When the Pd_Si defect in alpha-quartz SiO2 (lowest-energy structure taken separately for each charge) is calculated with DFT-HSE06 (remark: not checked against measurements), the trace of the relaxation volume tensor for q = +1, EF at the VBM is -3.8 Å^3 and the defect relaxation volume in charge state +1 at EF = E_CBM is 13.1 Å^3.

We ran LAK with a full core hole on r²SCAN geometries on an O atom (neighbours Ga at 1.83 Å (which has 4 O), Zn at 1.98 Å (4 O), In at 2.18 Å (3 O); 3.72 Å from the defect) at an O vacancy (charge 0; the missing O was bonded to 3 In; nearest metals In at 1.9 Å, In at 2.0 Å, In at 3.0 Å, Zn at 3.3 Å and In at 3.6 Å) in low-density a-InGaZnO4 model with ρ = 4.75 g·cm⁻³ (remark: such values missed their lab check; a learned potential made the glass) and found that its shift in the O K-edge absorption threshold with respect to the same atom without the defect is -0.20 eV and its O K-edge absorption centroid shift relative to the same atom without the defect is -0.08 eV.

We ran r²SCAN+rVV10 on iPrOH adsorbed on amorphous HfO2 with 6.7 OH per nm² (associative (non-dissociative) adsorption at 0.84 nm⁻²) (remark: not checked against measurements; one small patch, and a learned potential made the glass) and found that its adsorption energy E_ads (negative = exothermic) is -1.25 eV.